Q: What does HSE06 hybrid DFT give for S_O (site 2 of 3) in monoclinic Sr2Sn3O8 (space group C2/m, no. 12) (sublattice concentration 1/16)?
A: The calculated largest energy gap near the Fermi level is 3.541 eV and the calculated highest occupied to lowest unoccupied eigenvalue gap is 3.541 eV.

Q: What does r2SCAN meta-GGA give for a (010)-oriented monoclinic PtNi2Ag3O6 surface (space group C2/m, no. 12) (slab thickness = 13.5 Å)?
A: The D(E) averaged from about 0.2 eV below to about 0.2 eV above E_F is 0.365 states/eV per atom, the spin polarisation of the electronic states near the Fermi level is 70.35 % and the maximum local spin moment is 1.463 μ_B.

Q: What does HSE06 hybrid DFT give for Bi substituting for Ge (site 2 of 2) in La5Ge2Te (space group Fmmm) (1 in 8)?
A: The energy of substitution is -0.03 eV.

Q: What does DFT (PBEsol) give for a (001)-oriented triclinic MnIr2Ni6 surface (space group P-1, no. 2) (slab thickness = 10.8 Å) (remark: not the ground state)?
A: The magnetization M is 0.48 Bohr magnetons per atom.